DFT results

cubic Zn$_4$VN$_4$ [P$\bar{4}$3m, No. 215]; HSEsol; largest spin moment on one atom 1.157 μB
cubic Sr$_4$Mn$_6$O$_{18}$I [I23, No. 197]; PBE+U; largest spin moment on one atom 3.150 μB
rhombohedral V$_2$Mo$_4$FeNi$_6$ [R$\bar{3}$m, No. 166]; DFT (PBE); largest spin moment on one atom 2.320 μB
Cr2Cl5 [C2/c]; HSE03; largest spin moment on one atom 3.754 μB